DFT results

Formula	Space group	Case	Method	Remark	Thin-film resistivity at 295 K (5 nm thick) [μΩ cm]	Thin-film resistivity at 295 K (10 nm thick) [μΩ cm]	Thin-film resistivity at 295 K (20 nm thick) [μΩ cm]
orthorhombic LiRh3	Imm2, no. 44	monocrystalline with (001) top facet, current flow in the plane of that facet and normal to [100], zero surface specularity	r²SCAN + a Boltzmann size-effect model	not checked against measurements; its bulk resistivity comes from a calculation that missed its lab check	26.6	22.6	20.5